Simulation summary

Crystal; System; Method; Remark; net growth per cycle of molybdenum at a deposition temperature of 100 °C [atoms/nm²]; net growth per cycle of silicon at a deposition temperature of 100 °C [atoms/nm²]; net growth per cycle of molybdenum at a deposition temperature of 200 °C [atoms/nm²]; net growth per cycle of silicon at a deposition temperature of 200 °C [atoms/nm²]; net growth per cycle of molybdenum at a deposition temperature of 400 °C [atoms/nm²]; net growth per cycle of silicon at a deposition temperature of 400 °C [atoms/nm²]
thermal ALD of MoSi2 on Si-terminated hexagonal MoSi2(10-11) from Mo(CO)6, then SiHCl3, then H2; doses: 10 Pa for 2 s then 100 Pa for 10 s then 100 Pa for 10 s, with 5 s purges; a mean-field microkinetic model on optB88-vdW//rev-vdW-DF2 (worse than guessing on published processes); "this model missed its lab check; the model has no sink for the precursor's carbon, so any that stays limits growth; some by-products' volatility is assumed; no growth of MoSi2; that may be false, as this functional puts deposition too far uphill"; 0.00; 0.00; 0.00; 0.00; 0.00; 0.00